Calculated properties

Nb$_3$O$_8$ [Pmma] by DFT-r2SCAN => calculated band gap 0.00 eV
CaAgP [P-62m] by DFT-HSE06 => calculated band gap 0.15 eV
AmGeO [R$\bar{3}$m] by DFT-HSE06 => calculated band gap 1.14 eV
YAgRbBr$_6$ [C2] by DFT-HSE06 => calculated band gap 1.20 eV